Computed values

compound & system & theory & remark & result \\
\hline
AlMe3 adsorbed on TiN(111), with a full layer of F in the places of the next N & coverage 1.08 per nm², intact & r2SCAN+rVV10 & not checked against measurements; an idealized termination; counts from the monomer, though the vapour can be largely dimers & adsorption energy (negative if bound) -0.54 eV \\
Cu substituting for Ru at the RuAl(110)/Ti-terminated TiN(111) coincidence interface & solute coverage 1 atom per 1.64 nm², 13:21 coincidence cell, 11.3° rotation, TiN strained 1.7% and -1.2% & r2SCAN meta-GGA & this method missed its lab check; an idealized interface, with no sites tried inside the TiN; the conductor would break within itself first & solute-induced change in the work of separation per solute atom in the Rice-Wang model, solute on the RuAl side after fracture (negative = embrittling) -0.57 eV; solute effect on work of separation, ΔW$_{sep}$ per unit area, solute on the RuAl cleavage surface -0.06 J m⁻² \\
freestanding (211)-oriented antipolar Pbca ZrO$_2$ thin film with a thickness of 5 cation layers & indexed in a 10.1 × 5.3 × 5.1 Å basis, double-sided H$_2$O adsorption, 4 per side per 91 Å² cell & one-shot HSE06 on r2SCAN+rVV10 orbitals and geometries & not checked against measurements; sensitive to the arrangement of H; the k-mesh can miss a band edge & χ (bulk CBM, two-surface average) 1.62 eV \\
monoclinic hafnium oxide & substitutional N impurity at the O site, +2 charge state, spin-1/2, at the O site with 3 Hf neighbors at an average distance of 2.08 Å, near-C1 symmetry & PBEsol on HSE06 geometries & - & spin population summed over all Hf atoms 0.02 electrons; spin population summed over all N atoms 0.70 electrons; spin population summed over all O atoms 0.28 electrons \\
Ga-doped tetragonal (P42/nmc) ZrO$_2$ with Ga on 6.25% of cation sites and compensating vacancies on 1.56% of O sites & in-plane cell vectors of the polar phase's (111) plane scaled by -1% biaxial strain, own orientation of lowest energy, one special quasi-random Zr$_{30}$Ga$_2$O$_{63}$ cell & r2SCAN+rVV10 & not checked against measurements & shortest lattice parameter of the pseudocubic cell 5.061 Å; intermediate pseudocubic lattice parameter 5.069 Å; maximum pseudocubic lattice parameter 5.204 Å \\
low-density amorphous structure of InGaZnO$_4$ at 5.53 grams per cubic centimetre & Zn atom (bonded to 4 O; to 3 O without the defect; 2.27 Å from the defect) at interstitial H (charge -1; as a hydroxyl; nearest metals Zn at 2.3 Å, Zn at 2.4 Å, Ga at 3.0 Å, In at 3.0 Å and Zn at 3.0 Å) & r2SCAN meta-GGA & not checked against measurements; a learned potential made the glass; metals trap two of the electrons, and in HSE06 such forms are almost never as stable as charge +1; includes a lasting rearrangement of the glass; without the cell's charged background, about 0.2 eV higher per unit of positive charge; with the core hole its sign may differ & Zn 1s XPS binding energy shift (initial-state approximation) referenced to the mean of all Zn sites in the defect-free film -0.10 eV; ΔE$_B$(Zn 1s, initial state) with respect to the same site in the defect-free cell -1.21 eV \\
the reaction AlH2I* → AlH2* + I* on Al-terminated θ-CuAl2(001) & - & rev-vdW-DF2 & this method puts whole depositions too far uphill & ΔE$_r$ (each adsorbed species calculated separately) -0.06 eV \\
threefold-coordinated N with a dangling bond (bonded to three Al) near the Al$_2$O$_3$/Al$_{0.25}$Ga$_{0.75}$N(0001) interface & 1.3 Å deep in Al$_{0.25}$Ga$_{0.75}$N, interface 2, N-face (000$\bar{1}$) Al$_{0.25}$Ga$_{0.75}$N/Al$_2$O$_3$ & HSE06 hybrid DFT & one site in one model; this method failed its lab check on Si and SiC & defect level above the Al$_{0.25}$Ga$_{0.75}$N VBM for a change of charge from 0 to -1 with atoms frozen in the initial-state geometry 2.43 eV; E$_{rel}$ (q: 0 → -1, after the vertical transition) 0.92 eV; defect level above the Al$_{0.25}$Ga$_{0.75}$N VBM for a change of charge from -1 to 0 with atoms frozen in the initial-state geometry 0.64 eV; E$_{rel}$ (q: -1 → 0, after the vertical transition) 0.86 eV; 1D configuration coordinate offset ΔQ, charge states 0/-1 1.4 amu^½ Å \\
gas-phase silylation TiCpCl3 + Si2H6 → Ti(SiH3)CpCl2 + SiH3Cl & - & ωB97M-V//ωB97X-D3(BJ) & not checked against measurements & activation enthalpy ΔH‡ at 298 K for the singlet pathway from isolated reactants 190.2 kJ/mol \\
a shorted capacitor of tetragonal (P4mm) BaTiO3 (001) between TiN(001) electrodes & 16 cation planes thick, ending in TiO2 below and BaO above, rock-salt TiN strained to fit the film, abrupt single-domain model & LDA on r2SCAN+rVV10 geometries & not checked against measurements; the electrode is strained by up to 6.1% & areal energy difference ΔE/A (polarised up minus polarised down) 0.83 J m⁻² \\
interstitial O in amorphous In-Ga oxide (In:Ga = 1:1) & charge -2, as an oxide ion, with O bonded to Ga at 1.88 Å, Ga at 2.06 Å, In at 2.16 Å, Ga at 2.21 Å & r2SCAN meta-GGA & a learned potential made the glass & ω$_{max}$ of the defect (harmonic, host fixed) 640 cm-1; Bader charge of that O -1.35 e \\
single V atom on Se-deficient freestanding monolayer 1T-PtSe$_2$, with a closest pair of Se atoms removed from the top and bottom surfaces & - & rev-vdW-DF2 on r2SCAN+rVV10 geometries & not checked against measurements; may not be converged; a trap on the path costs more to leave; leaving the opening costs more & through-plane migration barrier across the sheet from the landing site 0.49 eV \\
bare Ru(0001) & reaction [C4H11O3P]* + Ru(dmbd)(CO)3 → [C4H11O3P]Ru(dmbd)(CO)2* + CO (Ru(dmbd)(CO)3 = tricarbonyl(2,3-dimethylbutadiene)ruthenium) at a full inhibitor layer of butylphosphonic acid (bound by BuPO3H2 → PC4H10O3* + ½ H2; 5.7 per nm²), less one molecule per cell,, 1.57 nm² cell, gas at 10 Pa & transition-state theory on rev-vdW-DF2//r2SCAN+rVV10 & not checked against measurements; a higher saddle may lie on the way; a spectator ligand has slipped on or left its metal; the reference layer relaxed to a lower form; with estimated vibrations & log10 of the site-normalized net reaction rate in s⁻¹ at 150 °C, with competing channels neglected -35.9; log10 of the site-normalized net reaction rate in s⁻¹ at 250 °C, with competing channels neglected -29.6; log10 of the site-normalized net reaction rate in s⁻¹ at 350 °C, with competing channels neglected -25.2 \\
amorphous mixed oxide of indium, gallium and zinc in the atomic proportions 4:2:3 & O atom (bonded to 2 In and 2 Ga; to 1 In and 2 Ga without the defect; 3.97 Å from the defect) at an O vacancy (charge +2; the missing O was bonded to 1 In, 2 Ga and 1 Zn; nearest metals In at 2.2 Å, Ga at 2.2 Å, Ga at 2.4 Å, Zn at 3.1 Å and Ga at 3.2 Å) & r2SCAN meta-GGA & not checked against measurements; a learned potential made the glass; the structure isn't a minimum in HSE06; without the cell's charged background, about 0.2 eV higher per unit of positive charge; with the core hole its sign may differ & O 1s XPS binding energy shift (initial-state approximation) referenced to the mean of all O sites in the defect-free film -0.07 eV; ΔE$_B$(O 1s, initial state) with respect to the same site in the defect-free cell 0.17 eV \\
defective monoclinic Hf$_{0.5}$Zr$_{0.5}$O$_2$ (P21/c) containing non-charge-compensated O vacancies, 1.56% of O sites & σ = 0, single SQS configuration, Hf$_{16}$Zr$_{16}$O$_{63}$ & r2SCAN+rVV10 & - & average QTAIM atomic charge of Hf 2.72 e; average QTAIM atomic charge of Zr 2.60 e; average QTAIM atomic charge of O -1.35 e \\
ZnF + H → Zn + HF (all species adsorbed on W(110)) & - & r2SCAN+rVV10//rev-vdW-DF2 & this method puts whole depositions too far uphill & ΔE$_r$ (each adsorbed species calculated separately) 1.53 eV \\